DFT results

crystal	symmetry	system	theory	remark	result
trigonal CaZn5O6	P3m1	-	BLYP	-	hole effective mass (harmonic mean over directions) 0.885 m_e
triclinic InGaTeS5	P1	-	MACE-MPA-0 (machine-learned potential)	-	volume per atom 29.1 Å^3/atom
orthorhombic Ca3YNP2	Immm	-	PBEsol	-	ΔEf -1.29 eV/atom
rhombohedral Ba2BiBr	R-3m	on the lattice of Ba2BiI	PET-OMAD-S (machine-learned potential)	-	elastic stiffness constant C44 8.32 GPa; Poisson's ratio νH in the Hill approximation 0.227; longitudinal sound velocity vl (polycrystalline) 2.172 km/s; polycrystalline transverse sound velocity 1.291 km/s; θD from the mean sound velocity 119.6 K
hexagonal InYAl	P-62m	-	PET-MAD-S 1.6 (machine-learned potential)	-	GH 31.19 GPa; Hill Young's modulus EH 79.18 GPa; elastic stiffness constant C11 97.16 GPa; elastic stiffness constant C12 31.01 GPa; elastic stiffness constant C13 45.83 GPa; elastic stiffness constant C33 75.23 GPa
PtNi2Ge4	R-3m	-	HSE06	without LO-TO splitting	maximum zone-center phonon frequency (no LO-TO splitting) 265 cm⁻¹
rhombohedral InGa6Sb7	R3m	-	r²SCAN	-	volume per atom 29.8 Å^3/atom
FeCo2B4	Immm	-	PBEsol	-	DOS near EF (about ±0.2 eV) 0.523 states/eV per atom; spin polarization around the Fermi energy -18.67 %; GH 131.9 GPa; Hill Young's modulus EH 345.2 GPa; highest spin moment of any atom 1.224 Bohr magnetons; Poisson's ratio νH in the Hill approximation 0.308
orthorhombic V2Ir5Mn	Amm2	-	r²SCAN	doubtful	ΔEf -0.51 eV/atom
orthorhombic Mg3YLu2Co2Au	Amm2	-	PET-OMat-S (machine-learned potential)	-	lowest optical-branch frequency at the BZ center (negative for an imaginary mode) 62.51 cm⁻¹
trigonal SiSn	P3m1	-1.5% biaxial strain in the (0001) plane	r²SCAN	-	average electron effective mass 0.27 m_e
monoclinic Fe4SiGe3	Cm	spins ferromagnetic	r²SCAN	-	DOS near EF (about ±0.4 eV) 0.536 states/eV per atom; spin polarization around the Fermi energy -34.08 %; highest spin moment of any atom 2.152 Bohr magnetons